harmonic transition-state theory on optB88-vdW//rev-vdW-DF2 predicts that iodine loss from adsorbed SiF3I (SiF3I* → SiF3* + I*) on the Mo/Si-terminated (110) slab of tetragonal MoSi2 (remark: the same calculation in rev-vdW-DF2 missed its lab check on barriers; DFT didn't follow the whole path) has a log10 of the forward rate constant in s⁻¹ (200 °C) of 11.2, a log10 of the forward rate constant in s⁻¹ (300 °C) of 11.4, a log10 of the forward rate constant in s⁻¹ (400 °C) of 11.6, a log10 of the backward rate constant in s⁻¹ (300 °C, per site at unit coverages) of -1.5 and a log10 of the reaction probability per collision from the gas (300 °C) of 0.0.